DFT results

- TaWSSe₃ [P-3m1], at 8 GPa: rVV10 bulk modulus K 99 GPa
- CSi₅ [R32]: DFT (r2SCAN) bulk modulus K 108 GPa
- BaGe [P-1]: DFT (r2SCAN) bulk modulus K 30 GPa
- Cs₂InF₅ [P4/mmm]: GAM bulk modulus K 19 GPa
- La₅Ag₄Zn [P4/mmm]: PET-OMAD-S (machine-learned potential) (remark: doubtful: it relaxed to a cell whose proportions differ from the given one's by over 8%) bulk modulus K 52 GPa
- CdBr₃ [C2]: DFT-PBEsol bulk modulus K 4 GPa
- LiAg₂ [Fd-3m]: DFT-PBEsol bulk modulus K 66 GPa
- SrPdIrAl₅ [Imm2]: DFT (r2SCAN) bulk modulus K 79 GPa
- CrNb4 [I4/m]: MACE-MPA-0 (machine-learned potential) bulk modulus K 193 GPa
- CaPt₂ZnGe [P4/nmm]: PET-OMat-S (machine-learned potential) bulk modulus K 102 GPa
- CrIr [P4/mmm], on the lattice of VIr: MACE-MPA-0 (machine-learned potential) bulk modulus K 186 GPa
- ScTlSe₂ [R-3m]: DFT-PBEsol bulk modulus K 50 GPa